Task: estimate the r²SCAN result for Cu substituting for Ni at the coincidence interface of NiAl(110) with bcc Ta(110) (one solute atom per 0.70 nm², matched at 2:3 surface cells, rotated by 0°, Ta strained by 0.1% and 0.1%) (remark: not checked against measurements; an idealized interface, with no sites tried inside the Ta; the conductor would break within itself first).
Answer: free-surface segregation energy from a substitutional site in bulk NiAl, solute on the Ta fracture surface (negative if bound) 0.41 eV